crystal  system  functional  remark  vertical level above valence band of amorphous La2O3 (charge +1 to +2) [eV]  relaxation energy after the vertical transition (charge +1 to +2) [eV]  mass-weighted displacement ΔQ between the charge states (+2/+1) [amu^½ Å]
vacant O site near the boundary between non-crystalline La₂O₃ and non-crystalline SiO₂  mixed La/Si coordination (1 La, 2 Si), 1.5 Å inside a-SiO₂ from interface 2  HSE06  one site in one model; includes a wider rearrangement of the stack; not converged with the cell's size; this method missed its lab check; includes rebonding  -0.17  2.58  10.2